DFT results

| compound | symmetry | system | method | E<sub>ads</sub>(N<sub>2</sub>, molecular) (MLIP energies and geometries) [eV] |
|---|---|---|---|---|
| Hf<sub>4</sub>NiN<sub>2</sub> | Cmcm, no. 63 | (130) surface plane | PET-MAD | -2.87 |
| CeRu3B2(10-10) | P6/mmm, no. 191 | - | PET-MAD | -1.53 |